Ba$_3$Al$_3$SiGe$_2$ [R32]; optB88-vdW (remark: doubtful: it includes the strain energy of another functional's geometry); ΔE$_f$: -0.55 eV atom⁻¹
spinel FeIn$_2$S$_4$; MACE-MPA-0 (machine-learned potential); ΔE$_f$: -0.45 eV atom⁻¹
Hf$_3$MoW$_2$C$_3$N$_3$ [P31m]; GGA-PBE (remark: doubtful: it includes the strain energy of another functional's geometry); ΔE$_f$: -0.71 eV atom⁻¹
Ga$_2$AuBi$_3$ [P6/mmm]; PBE+D3(BJ) (remark: doubtful: it includes the strain energy of another functional's geometry); ΔE$_f$: 0.07 eV atom⁻¹
α-PbF$_2$; r²SCAN; ΔE$_f$: -2.58 eV atom⁻¹ [lab value: formation enthalpy = -664 kJ/mol (orthorhombic)]
FeCoP [Pnma]; SevenNet-l3i5 (machine-learned potential); ΔE$_f$: -0.58 eV atom⁻¹
MgZnAl8Hf2N12 [Cm]; PET-OMAD-S (machine-learned potential); ΔE$_f$: -1.37 eV atom⁻¹
Ge$_3$C [P3m1]; PBE+D3(BJ) (remark: doubtful: it includes the strain energy of another functional's geometry); ΔE$_f$: 0.56 eV atom⁻¹